DFT results

Task: estimate the HSE06 result for Cu2Pt3 [P-3m1].
Answer: mean density of states in a window of roughly ±0.2 eV centred on E_F 0.467 states/eV per atom, polycrystalline shear modulus in the Voigt-Reuss-Hill approximation 73.07 GPa, VRH Young's modulus 196.9 GPa, C11 389.8 GPa, C12 159.2 GPa and C13 143.2 GPa